First-principles data

Crystal & Symmetry & System & Functional & Remark & Result \\
\hline
rhombohedral cadmium zinc selenide (CdZnSe$_{2}$) & R3m & biaxially strained by +2% in the (0001) plane & Stillinger-Weber (force field) & - & strain energy per atom 7.956 meV/atom; direction-averaged in-plane stress σ$_{ip}$ (positive for tension) 2.488 GPa \\
monoclinic HfSnSi$_{2}$O$_{8}$ & Pm & +3% equibiaxial strain in (001), other strain components zero & DFT-PBEsol & doubtful & strain energy per atom 27.53 meV/atom \\
rhombohedral NaHF$_{2}$ & R-3m & uniaxial [0001] strain of -3.6% & PBE+D3(BJ) & - & strain energy per atom 3.464 meV/atom; uniaxial normal stress (compression negative) -2.390 GPa \\
tetragonal tantalum phosphide (TaP) & I4$_{1}$md & uniaxial [100] strain of -3% & DFT (r2SCAN) & - & strain energy per atom 12.72 meV/atom; uniaxial normal stress (compression negative) -8.595 GPa \\
monoclinic magnesium zinc oxide (MgZnO$_{2}$) & Cm & +4.5% strain along the [010] axis, no transverse cell relaxation & rigid-ion Morse (force field) & - & strain energy per atom 14.41 meV/atom; uniaxial normal stress (compression negative) 8.393 GPa \\
orthorhombic indium aluminum gallium sulfide (In$_{6}$AlGaS$_{8}$) & Amm2 & biaxially strained by -2.4% in the (010) plane & MACE-MPA-0 (machine-learned potential) & - & strain energy per atom 5.104 meV/atom; direction-averaged in-plane stress σ$_{ip}$ (positive for tension) -1.263 GPa \\
β-Lu$_{2}$Si$_{2}$O$_{7}$ & - & biaxially strained by +1% in the (010) plane & DFT-PBEsol & - & strain energy per atom 1.831 meV/atom; direction-averaged in-plane stress σ$_{ip}$ (positive for tension) 2.574 GPa \\
Mo$_{3}$Se$_{5}$S & - & two-dimensional crystal, under an in-plane biaxial strain of -0.75% & CHGNet 0.3.0+D3(BJ) (machine-learned potential) & - & strain energy per atom 1.723 meV/atom; mean in-plane 2D stress (positive = tensile) -1.185 N/m \\
trigonal magnesium zinc oxide (Mg$_{2}$ZnO$_{3}$) & P3m1 & biaxially strained by -1.6% in the (0001) plane & rigid-ion Morse (force field) & - & strain energy per atom 2.902 meV/atom; direction-averaged in-plane stress σ$_{ip}$ (positive for tension) -2.567 GPa \\
monoclinic hafnium platinum selenide (HfPtSe$_{4}$) & P2/m & +1.6% equibiaxial strain in (100), other strain components zero & PBE+D3(BJ) & - & strain energy per atom 4.341 meV/atom; direction-averaged in-plane stress σ$_{ip}$ (positive for tension) 2.052 GPa \\
ScSbSeSTe & - & two-dimensional crystal, under an in-plane biaxial strain of -1% & PET-OMAD-S (machine-learned potential) & - & strain energy per atom 1.542 meV/atom; mean in-plane 2D stress (positive = tensile) -0.927 N/m \\
orthorhombic tungsten molybdenum silicide (W$_{2}$MoSi$_{6}$) & C222 & biaxially strained by +2.4% in the (100) plane & revPBE & - & strain energy per atom 22.42 meV/atom; direction-averaged in-plane stress σ$_{ip}$ (positive for tension) 10.43 GPa \\